Q: What does LDA give for ZnV2O6 (Amm2) (remark: doubtful: it includes the strain energy of another functional's geometry)?
A: The ΔE_f is -2.33 eV/atom.

Q: What does r²SCAN give for Ba3GaO (Pm-3m, #221)?
A: The ΔE_f is -1.31 eV/atom.

Task: estimate the mBEEF result for Pb2CuAuO4 (P4/mmm, #123).
Answer: ΔE_f -0.71 eV/atom

Task: estimate the r²SCAN result for Ti6Ga2C (Fm-3m, #225) (remark: doubtful).
Answer: ΔE_f -0.53 eV/atom

Q: What does HSE06 give for SbB3P2As2 (P3m1)?
A: The ΔE_f is -0.13 eV/atom.

Q: What does r²SCAN give for Ag2GeSeTe (P2_1/m, #11)?
A: The ΔE_f is -0.07 eV/atom.

Task: estimate the LDA result for Ti6AgGa (P-6m2, #187) (remark: doubtful: it includes the strain energy of another functional's geometry).
Answer: ΔE_f -0.13 eV/atom

Task: estimate the r²SCAN result for MgIn2Se4 (magnesium indium selenide) (Fd-3m, #227).
Answer: ΔE_f -0.91 eV/atom

Q: What does optB88-vdW give for HfTa2CN2 (I4mm, #107)?
A: The ΔE_f is -1.24 eV/atom.

Q: What does r²SCAN give for Cd2SiGePSbAs2 (P1, #1)?
A: The ΔE_f is -0.13 eV/atom.

Q: What does optB88-vdW give for InAl6N7 (R3m, #160) (remark: doubtful: it includes the strain energy of another functional's geometry)?
A: The ΔE_f is -1.38 eV/atom.

Q: What does PET-OMAD-S (machine-learned potential) give for RuB (ruthenium monoboride) (Immm, #71)?
A: The ΔE_f is -0.34 eV/atom.

Q: What does r2SCAN+D3(BJ) give for SrAu2ZnGa (I-4m2, #119) (remark: doubtful: it includes the strain energy of another functional's geometry)?
A: The ΔE_f is -0.58 eV/atom.

Task: estimate the PBEsol result for LaCuGa2Al (Imm2, #44).
Answer: ΔE_f -0.57 eV/atom

Q: What does r2SCAN+rVV10 give for Ti4NiAg (P4/mmm)?
A: The ΔE_f is -0.18 eV/atom.

Q: What does rVV10 give for LuSnSbTe4 (R3m, #160)?
A: The ΔE_f is -0.57 eV/atom.

Task: estimate the r2SCAN+SOC result for ZnSc4P4S (R3m).
Answer: ΔE_f -1.12 eV/atom

Q: What does SevenNet-0 (machine-learned potential) give for BaPbCu4O6 (C2/m, #12)?
A: The ΔE_f is -1.00 eV/atom.

Task: estimate the LDA result for WNbC2 (Amm2, #38) (remark: doubtful: it includes the strain energy of another functional's geometry).
Answer: ΔE_f -0.23 eV/atom

Task: estimate the PET-OMat-S (machine-learned potential) result for La2NiSn3 (Pmm2, #25).
Answer: ΔE_f -0.62 eV/atom

Task: estimate the r²SCAN result for In3GaS3Se3 (R3, #146).
Answer: ΔE_f -0.64 eV/atom

Task: estimate the PET-OMAD-S+D3(BJ) (machine-learned potential) result for GaAlSeS (P3m1, #156).
Answer: ΔE_f -0.71 eV/atom

Task: estimate the PBEsol result for NbCoSi (F-43m, #216).
Answer: ΔE_f -0.70 eV/atom

Q: What does r2SCAN+rVV10 give for CdIn4P4Se (R3m, #160)?
A: The ΔE_f is -0.42 eV/atom.